First-principles data

According to transition-state theory on r2SCAN+rVV10 (no better than guessing on published processes), the initial uptake of (cyclopentadienyl)tris(dimethylamido)hafnium with no inhibitor on Ir(111) (clean) vs. a-SiO2 (4.1 OH nm⁻²) (precursor partial pressure 10 Pa) (remark: this method missed its lab check on sticking probabilities; first steps on ideal surfaces, not a film's selectivity; one patch of a glass that a learned potential made; the slab has a lower form; this approach missed its lab check on selectivity; uptake on Ir(111) may be too high) has a log10 of the uptake rate ratio of Ir(111) to SiO2 at 150 °C of 0.0, a log10 of the uptake rate ratio of Ir(111) to SiO2 at 250 °C of 0.0 and a log10 of the uptake rate ratio of Ir(111) to SiO2 at 350 °C of 0.0.